First-principles data

Formula & Space group & Case & Functional & Remark & Calculated energy gap [eV] \\
\hline
CoFe$_2$MnNi & Fmm2 & +2% uniaxial strain along [010], other dimensions held & DFT-PBEsol & - & 0.00 \\
Cd$_2$O$_4$SnZn & Imm2 & - & HSEsol & - & 0.77 \\
AgKO$_2$ & Pmmm & -1% biaxial strain in the (001) plane & hybrid DFT (HSE06) & - & 2.37 \\
Ca$_2$I$_6$Sn & R-3m & - & hybrid DFT (HSE06) & - & 2.70 \\
LaLu$_2$O$_6$Y & P4/mmm & - & DFT-PBEsol & - & 1.08 \\
FeIr$_2$PdTi$_2$Tl$_2$ & P-4m2 & on the lattice of Ti2FeIr2PdAl2 & WC & - & 0.00 \\
CuRu$_2$Sc$_8$Zn & I4/mmm & - & DFT-PBEsol & - & 0.00 \\
Co$_5$Pt & P-62m & - & hybrid DFT (HSE06) & - & 0.00 \\
PSb$_3$Ti & Pm & +3% uniaxial strain along [010], other dimensions held & DFT-PBEsol & - & 0.00 \\
GaN$_2$Sc & P-3m1 & - & HLE16 & - & 2.44 \\
C$_2$HgN$_2$ & I-42d & +3% shear strain between [110] and [001] & HSE06+D3 & - & 6.26 \\
Al$_{12}$Cr & Im-3 & on the lattice of CrPd12 & hybrid DFT (HSE06) & - & 0.00 \\
Cr$_2$FeO$_6$Sn & R3 & - & hybrid DFT (HSE06) & - & 0.00 \\
CTe2 & Cmce & at 3 GPa & r2SCAN+D4 & - & 0.00 \\
Ag3P & Pm-3m & - & HISS & - & 2.10 \\
Hg$_2$Mg$_2$SSe$_3$ & P3m1 & - & ωB97X & - & 5.27 \\
HfO$_8$SiZr$_2$ & Pmmn & - & hybrid DFT (HSE06) & - & 4.19 \\
Al$_8$NbNi$_2$ & Immm & +4.5% biaxial strain in the (100) plane, other dimensions held & hybrid DFT (HSE06) & - & 0.00 \\
O$_5$Sc$_2$Sr$_2$ & P4/mmm & - & hybrid DFT (HSE06) & - & 3.50 \\
Al$_3$As$_5$Ga$_4$N$_2$ & R3m & - & mTASK & - & 0.00 \\
ScMnFe2C & P4/mmm & - & HSE03 & - & 0.00 \\
Ti2Fe2Rh2InAl & P-4m2 & - & hybrid DFT (HSE06) & doubtful & 0.97 \\
S$_3$Se$_7$Sn$_2$Zr$_3$ & P3m1 & - & rev-vdW-DF2 & - & 0.40 \\
Br$_4$K$_2$Mn & I4/mmm & on the lattice of Rb2MnBr4 & PBEsol+DMFT & - & 3.71 \\